First-principles data

DFT (r2SCAN) run on AgIn4 (space group No. 87) finished: near-Fermi-level density of states (DOS, window half-width ≈ 0.2 eV) = 0.423 states/eV per atom
hybrid DFT (HSE06) run on SrCaCd2P3 (space group No. 8) finished: ΔHf = -0.78 eV/atom
DFT (r2SCAN) run on MgNiSi3 (space group No. 12), Fe on the Ni site, 1 of 10 replaced finished: substitution energy = 0.79 eV
r²SCAN+SOC run on Ca3MgO4 (space group No. 123), N on the O site (next to 6 Ca), 1 of 16 replaced finished: total spin magnetic moment of the cell = 0.999 Bohr magnetons, maximum local spin moment = 0.542 Bohr magnetons, maximum absolute m_orb over all atomic sites = 0.000 Bohr magnetons
DFT (r2SCAN) run on WTi2VC4 (space group No. 2), Zr on the W site, 1 of 4 replaced finished: a-axis lattice constant = 3.048 Å, lattice parameter b = 5.269 Å, lattice constant c = 5.293 Å, average distance from the dopant site to its 6 nearest neighbors = 2.222 Å, atomic volume change ΔΩ/Ω0 = 1.704 %
WC run on CaNi2P4 (space group No. 70), (010) facet, 4.6 Å thick layer (remark: doubtful: it includes the strain energy of another functional's geometry) finished: surface energy σ = 1.18 J m-2
PET-OMat-S (machine-learned potential) run on RbNiBr3 (rubidium nickel tribromide) (space group No. 194), (11-20) facet, 14.5 Å thick layer (remark: not the ground state) finished: surface energy σ = 0.11 J m-2
DFT (r2SCAN) run on Sr2Ag (space group No. 12), K on the Sr site (3-fold site), 1 of 24 replaced finished: a-axis lattice constant = 14.31 Å, lattice parameter b = 4.382 Å, lattice constant c = 9.600 Å, average distance from the dopant site to its 3 nearest neighbors = 3.525 Å, atomic volume change ΔΩ/Ω0 = 0.422 %
PET-MAD-S 1.6 (machine-learned potential) run on AgRa2ReS2O4 (space group No. 139) finished: highest Γ-point phonon frequency of the simulation cell = 735.8 1/cm
DFT (LDA) run on Cs2Cd2OSe2 (space group No. 12), (010) facet, 10.8 Å thick layer (remark: doubtful: it includes the strain energy of another functional's geometry) finished: surface energy σ = 0.44 J m-2
DFT (r2SCAN) run on ZrTaC2 (space group C2/m), (010) surface, 8.0 Å film finished: work function = 3.52 eV
r²SCAN+D3(BJ) run on SrSnO3 (space group C2221), F substituting for O (site 1 of 4), 1 in 24 finished: substitution energy = 0.77 eV
DFT (r2SCAN) run on Ag2PdO2 (space group No. 71), (010) facet, 6.7 Å thick layer finished: surface energy σ = 0.95 J m-2
DFT (r2SCAN) run on Ge3Si (space group P-1), neutral Ge vacancy (site 2 of 6), 32-atom cell finished: average displacement of first-nearest-neighbor atoms away from the defect site = -0.167 Å, largest host-atom relaxation distance = 0.296 Å
DFT-PBEsol run on PtTe2 (platinum ditelluride) (space group No. 164) finished: near-Fermi-level density of states (DOS, window half-width ≈ 0.4 eV) = 0.401 states/eV per atom
DFT (r2SCAN) run on Co3RhPt2Al8 (space group Cm) finished: ΔHf = -0.70 eV/atom
DFT (r2SCAN) run on AuAgCu2 (space group No. 47), (110) facet, 6.6 Å thick layer finished: work function = 4.77 eV
optB88-vdW run on TaW3S7Te (space group No. 1), Br on the S site (site 3 of 7), 1 of 14 replaced (remark: doubtful: it includes the strain energy of another functional's geometry) finished: substitution energy = 0.24 eV
sX-LDA run on AgC2O2 (space group P21/c), P substituting for C (site 2 of 2), 6.25% P finished: calculated HOMO-LUMO gap = 1.303 eV, total spin magnetic moment of the cell = 1 Bohr magnetons, maximum local spin moment = 0.219 Bohr magnetons
DFT (r2SCAN) run on Sc4CoPd2Zn (space group No. 166), neutral O in an interstitial position, simulation box of 32 atoms finished: largest host-atom relaxation distance = 0.487 Å
DFT-PBEsol run on wolframite-type gallium tantalate, La on the Ta site, 1 of 8 replaced finished: total spin magnetic moment of the cell = 2 Bohr magnetons, maximum local spin moment = 0.305 Bohr magnetons
OFR2 run on HfTi4N4 (space group No. 87), neutral Ti-site vacancy, 36-atom host supercell, chemical potentials taken from the elemental phases (remark: doubtful: it includes the strain energy of another functional's geometry) finished: defect formation energy = 3.29 eV
DFT-PBEsol run on Ga4Al3Sb7 (space group R3), Ge substituting for Ga (site 2 of 2), 1 in 8 finished: substitution energy = 1.06 eV
DFT (LDA) run on Ag2CuSnSe4 (space group I-42m), neutral Se-on-Sn antisite, 32-atom cell, from the pure elements (remark: doubtful: it includes the strain energy of another functional's geometry) finished: defect formation energy = 1.99 eV
DFT-PBEsol run on Ba2Rh3PdSb4 (space group C222), Cd substituting for Sb (site 2 of 3), 1 in 12 finished: near-Fermi-level density of states (DOS, window half-width ≈ 0.4 eV) = 0.649 states/eV per atom
DFT (r2SCAN) run on Sn2GeSi3N8 (space group No. 160), neutral Sn-site vacancy (4-fold site), simulation box of 28 atoms (remark: doubtful: the moment doesn't fit the electron count, so bands are partly filled on this k-mesh) finished: total spin magnetic moment of the cell = 2.806 Bohr magnetons, maximum local spin moment = 0.635 Bohr magnetons
SG4 run on RuIr3 (space group No. 194), (0001) facet, 10.9 Å thick layer finished: near-Fermi-level density of states (DOS, window half-width ≈ 0.2 eV) = 1.198 states/eV per atom
r²SCAN+rVV10 run on MgMnPd14 (space group No. 123), neutral Pd-site vacancy (site 1 of 5), simulation box of 32 atoms finished: near-Fermi-level density of states (DOS, window half-width ≈ 0.4 eV) = 0.981 states/eV per atom, spin polarization near the Fermi level = -14.74 %, maximum local spin moment = 4.283 Bohr magnetons
r²SCAN+SOC run on Ti2WSi2 (space group No. 127), (100) facet, 9.7 Å thick layer finished: surface energy σ = 2.76 J m-2
DFT (r2SCAN) run on Al7BSb8 (space group Imm2) finished: mean atomic volume = 29.5 Å3/atom
DFT (r2SCAN) run on michenerite (PdBiTe), (001) facet, 13.3 Å thick layer finished: ⟨dNN⟩ = 2.733 Å, film thickness measured between the outermost atomic centers = 11.75 Å, shortest interatomic distance = 2.692 Å
hybrid DFT (HSE06) run on SrZnIn2Sn (space group I4mm) finished: near-Fermi-level density of states (DOS, window half-width ≈ 0.2 eV) = 0.208 states/eV per atom